Computed values

- zinc blende aluminum arsenide [F-43m, #216], substitutional Pd on the Al site (Pd_Al), under the most favourable growth conditions for the dopant, Δμ_Pd = -0.75 eV and Δμ_Al = -1.11 eV relative to the elemental phases: r2SCAN with HSE06 band edges (remark: an unsure finite-size correction; not checked against measurements) formation energy in the -3 charge state with the Fermi level at the valence band maximum 7.81 eV
- copper [Fm-3m, #225], substitutional Ti-Cl pair (both on Cu sites), periodic simulation cell of 108 sites: RPBE on rescaled r2SCAN geometries (remark: not checked against measurements; only an order of magnitude, with no vibrational entropy) log10 of the equilibrium association constant K = [XY]/([X][Y]) in dilute solution at 100 °C (pair and free-solute concentrations per host atom) 4.4, log10 of the equilibrium association constant K = [XY]/([X][Y]) in dilute solution at 400 °C (pair and free-solute concentrations per host atom) 3.0
- gaseous NH, name: imidogen: PBE0-D3(BJ)//ωB97X-D3(BJ) (remark: a ground state's spin is unsure) adiabatic ionisation energy 13.70 eV
- niobium [Im-3m, #229], substitutional W on the Nb site at the maximum of the generalized stacking fault energy (GSFE) curve for 1/2[1-11] slip on the (110) plane: RPBE on r2SCAN geometries (remark: not checked against measurements) E_seg at the site nearest the fault plane, negative for binding 0.203 eV, minimum segregation energy among sites near the fault, negative if attractive -0.010 eV